{"compound": "reaction H2* → 2 H* on Si-terminated PtSi(011) (axes b < a < c) precovered with 11.4 F per nm²", "system": "in-plane cell area 1.58 nm²", "method": "rev-vdW-DF2", "remark": "this method missed its lab check on clean surfaces' barriers; the surface itself rearranges; the layer rearranges into a lower form than its reference; an adsorbed state may be short-lived; the layer has a lower arrangement that the search missed; counts from the reactant's rearranged layer; the search may have missed a lower arrangement of the layer; may include a further rebuilding of the surface; the layer is metastable", "Ea from the adsorbed reactant [eV]": 1.40}
{"compound": "Ta4N3", "space_group": "I4/mmm", "system": "Cr interstitial defect (Cr_i), vacancy-ordered B1 superstructure", "method": "PBEsol on r2SCAN geometries", "remark": "not checked against measurements", "heat of solution of Cr from bulk chromium [eV]": 5.79}